First-principles data

crystal & space group & case & theory & remark & result \\
\hline
fergusonite YNbO4 & C2/c & Si substituting for Nb, 1 in 4 & TASK & - & net spin magnetic moment per cell 1 μ_B; largest local spin magnetic moment μ_spin 0.163 μ_B \\
BaHfAu2Ga2 & P-6m2, #187 & - & PET-OMAD-S (machine-learned potential) & - & elastic tensor component C44 24.98 GPa; Poisson's ratio from the Hill-averaged bulk and shear moduli 0.293; longitudinal wave speed cL in a polycrystal 3.446 km/s; polycrystalline transverse sound velocity 1.864 km/s; Debye temperature from elastic constants 220.1 K \\
Ta4Mo & I4/m & (100) surface, 7.3 Å film & r²SCAN & - & work function Φ 4.03 eV \\
BaLa2FeS5 & I4/mcm & Cr substituting for Fe, 1 in 4 & r²SCAN & - & substitution energy E_sub -0.28 eV \\
PdF4 & Cmce, #64 & two-dimensional (2D) nanosheet, 2 monolayers & r2SCAN+D3(BJ) & - & ⟨dNN⟩ 1.913 Å; z_max − z_min of the atomic positions 7.796 Å; average interlayer distance d 4.782 Å \\
Sc6GeSe2S3 & C2/m, #12 & neutral selenium-site vacancy, calculated in a cell of 36 atoms & r²SCAN & - & electronic density of states near the Fermi level (within about 0.4 eV) 0.456 states/eV per atom \\
CaCo2SiGe & I4mm, #107 & - & v2-sregTM & - & electronic density of states near the Fermi level (within about 0.4 eV) 0.479 states/eV per atom \\
HfPdAgIn & F-43m & (110) surface, 7.0 Å film & GGA-PBEsol & - & surface energy 1.48 J m⁻² \\
Ru2GaB & P21/m & Si substituting for Ga, 1 in 8 & HSE03 & - & electronic density of states near the Fermi level (within about 0.4 eV) 0.308 states/eV per atom \\
Sr4Zn3Si & Pmm2, #25 & neutral zinc-site vacancy (site 3 of 3), calculated in a cell of 32 atoms & BEEF-vdW & - & electronic density of states near the Fermi level (within about 0.4 eV) 0.772 states/eV per atom \\
Sr2SnO4 & Cmce & (110) surface, 5.2 Å film & HISS & doubtful: it includes the strain energy of another functional's geometry & surface energy 1.20 J m⁻² \\
Pb6CdSnS8 & P2/m, #10 & neutral lead-site vacancy (site 1 of 4), calculated in a cell of 32 atoms & HSE & - & calculated widest band gap in the vicinity of the Fermi level 0.711 eV; calculated occupied-unoccupied gap 0.711 eV \\
Ta2Nb(10-10) slab & P-3m1, #164 & film thickness 4.0 Å & r²SCAN & - & surface energy 2.85 J m⁻² \\
CdZnSi2As4 & I-4 & - & r2SCAN+D3(BJ) & - & calculated widest band gap in the vicinity of the Fermi level 1.404 eV; calculated occupied-unoccupied gap 1.404 eV \\
Zr2GaN(11-20) slab & R3m, #160 & film thickness 8.1 Å & r2SCAN+SOC & - & electronic density of states near the Fermi level (within about 0.2 eV) 0.582 states/eV per atom \\
In5Al2SiSb6 & P1 & far pair & HSE & - & calculated widest band gap in the vicinity of the Fermi level 0.869 eV; calculated occupied-unoccupied gap 0.000 eV \\
UAu2Sn & R-3m, #166 & aluminum at the tin position, on 1 of 8 sublattice sites & GGA-PBEsol & - & electronic density of states near the Fermi level (within about 0.4 eV) 1.717 states/eV per atom; net spin magnetic moment per cell 0.000 μ_B; largest local spin magnetic moment μ_spin 2.101 μ_B \\
InGa5AlAs7 & R3m, #160 & neutral gallium-site vacancy (site 1 of 5), calculated in a cell of 42 atoms & AM05 & doubtful & net spin magnetic moment per cell 0.952 μ_B \\
Sn3S3Se2Te & Cm, #8 & two-dimensional (2D) nanosheet, 2 monolayers & rVV10 & - & calculated energy gap 0.00 eV \\
SrAu2Ag2 & I4/mmm, #139 & - & SevenNet-l3i5 (machine-learned potential) & - & minimum optical phonon frequency ω_min at the Γ point (imaginary modes negative) 52.03 cm^-1 \\
NbSe2Br2 & C2/m, #12 & two-dimensional (2D) nanosheet, number of layers: 1 & rVV10 & - & cleaving energy 0.31 J m⁻² \\
Ta4RhCo(101) slab & P4/mcc, #124 & film thickness 7.8 Å & r²SCAN & - & ⟨dNN⟩ 2.512 Å; slab thickness between the outermost nuclei 6.311 Å; shortest nearest-neighbor distance 2.372 Å \\
CoAuSn4 & R-3m & - & HSEsol & - & electronic density of states near the Fermi level (within about 0.2 eV) 0.348 states/eV per atom \\
In3Ga4P3As4 & Cm, #8 & silicon at the phosphorus position (site 2 of 3), on 1 of 9 sublattice sites & HSE & doubtful & calculated widest band gap in the vicinity of the Fermi level 0.636 eV \\